Calculated properties

1. hydroxylated α-Al<sub>2</sub>O<sub>3</sub>(0001) slab carrying 15.3 bridging OH groups per square nanometer of surface, surface O atom (bonded to 2 Al, and to Ta of the adsorbate; level with the adsorbate-free surface's top heavy atom) beside the adsorbed product of the step O-H* + TaCl5 → O-TaCl4* + HCl, coverage 0.73 per nm²: r²SCAN+rVV10 (remark: the product may have lower forms) shortest bond length O-Al 1.88 Å, longest bond length O-Al 1.98 Å, bond length O-Ta (to the adsorbate) 1.89 Å